DFT results

| crystal | case | theory | remark | length of the shortest hafnium–oxygen bond [Å] | largest bonded Hf–O distance [Å] | d(Hf–F_ads) [Å] |
|---|---|---|---|---|---|---|
| HfO$_2$($\bar{1}$11) (monoclinic, clean surface) | surface Hf atom (bonded to 6 O, and to F of the adsorbate; 1.1 Å below the adsorbate-free surface's top heavy atom; one of 3 alike) beside reacted TaF5 (split into F4Ta (on Hf and O) and F (on Hf)), areal coverage of 0.76 per square nanometer | r2SCAN+rVV10 | other products may be lower | 2.04 | 2.21 | 2.20 |